## BaTcO4I (C2/m)
r2SCAN+rVV10 shifted to the HSE06 gap results
RI (long-wavelength limit): 2.11
electronic part of the relative permittivity (εel): 4.43
RI at 589 nm: 2.42
optical birefringence (λ → ∞): 0.084
birefringence at 589 nm: 0.632
photon energy at which the direct absorption coefficient reaches 1 μm⁻¹: 1.31 eV

## Mn3GeS7 (P1)
r2SCAN+rVV10 shifted to the HSE06 gap results
RI (long-wavelength limit): 3.16
electronic part of the relative permittivity (εel): 9.98
RI at 589 nm: 3.73
optical birefringence (λ → ∞): 0.590
birefringence at 589 nm: 1.153
photon energy at which the direct absorption coefficient reaches 1 μm⁻¹: 1.34 eV

## Ga3Cm(BO3)4 (R32)
r2SCAN shifted to the HSE06 gap results
RI (long-wavelength limit): 1.77
electronic part of the relative permittivity (εel): 3.14
RI at 589 nm: 1.79
optical birefringence (λ → ∞): 0.058
birefringence at 589 nm: 0.060
Abbe number Vd: 74

## Bi3AuO6 (Cmc2_1)
r2SCAN shifted to the HSE06 gap results
RI (long-wavelength limit): 2.38
electronic part of the relative permittivity (εel): 5.67
RI at 589 nm: 2.50
optical birefringence (λ → ∞): 0.201
birefringence at 589 nm: 0.261
Abbe number Vd: 13

## Ac6TeO12 (R-3)
r2SCAN shifted to the HSE06 gap results
RI (long-wavelength limit): 1.93
electronic part of the relative permittivity (εel): 3.73
RI at 589 nm: 1.96
optical birefringence (λ → ∞): 0.001
birefringence at 589 nm: 0.001
Abbe number Vd: 40

## CaHgCdF6 (P42nm)
r2SCAN shifted to the HSE06 gap results
RI (long-wavelength limit): 1.54
electronic part of the relative permittivity (εel): 2.36
RI at 589 nm: 1.55
optical birefringence (λ → ∞): 0.029
birefringence at 589 nm: 0.030
Abbe number Vd: 52

## TaS4 (C2/c)
r2SCAN+rVV10 shifted to the HSE06 gap results
RI (long-wavelength limit): 2.76
electronic part of the relative permittivity (εel): 7.60
RI at 589 nm: 3.31
optical birefringence (λ → ∞): 0.574
birefringence at 589 nm: 1.449
photon energy at which the direct absorption coefficient reaches 1 μm⁻¹: 1.75 eV

## Bi(NO3)3 (P2_1/c)
r2SCAN+rVV10 shifted to the HSE06 gap results
RI (long-wavelength limit): 1.81
electronic part of the relative permittivity (εel): 3.27
RI at 589 nm: 1.85
optical birefringence (λ → ∞): 0.097
birefringence at 589 nm: 0.103
Abbe number Vd: 30